First-principles data

* trigonal W₂SSeTe₂ (space group P3m1), Se_S[0] defect, 24 atoms/cell: DFT-HSE06 calculated largest gap near E_F 0.611 eV, calculated occupied-unoccupied gap 0.611 eV
* orthorhombic ordered CdS₀.₂₅Se₀.₇₅ (space group Amm2): r2SCAN+D3(BJ)-ATM calculated largest gap near E_F 1.087 eV, calculated occupied-unoccupied gap 1.087 eV